DFT (PBE) gives Pb replacing Al (next to 8 Al and 4 Mg) in MgAl3 (Cmmm) (1 in every 24 substituted) (remark: doubtful: it includes the strain energy of another functional's geometry) an energy of substitution of 0.76 eV.

r2SCAN+D3(BJ) gives Ti4N4Cl3Br (Fmm2) a calculated bandgap energy of 0.89 eV.

DFT (PBEsol) predicts that the (110) surface of Ca3SnH2 (Cmcm) (20.7 Å film) has a surface energy of 0.89 J/m2.

DFT (r2SCAN) predicts that an ordered Sn0.25Si0.75C(11-20) slab (P3m1) (8.0 Å slab) has an ionization potential (IP) of 5.18 eV.

DFT (PBE) predicts that a WSiC2(11-20) slab (R3m) (6.2 Å slab) (remark: doubtful: the gap is so narrow that the bands may be crossed or inverted) has a calculated minimum vertical band gap of 0.324 eV.

optB88-vdW gives neutral antisite Br on the Pt sublattice in PtPBr (P3m1) (27-atom supercell) (remark: doubtful: the average over energy may be far from the value at the Fermi level itself, and can even change the other way) a density of states within about 0.4 eV of the Fermi energy of 0.161 states/eV per atom.

DFT (PBE) predicts that a W2Cr5(110) slab (C2/m) (4.0 Å slab) (remark: doubtful: it includes the strain energy of another functional's geometry) has a surface energy of 3.20 J/m2.

revPBE predicts that zinc blende Sn0.5Ge0.5 has a density of states within about 0.4 eV of the Fermi energy of 0.076 states/eV per atom.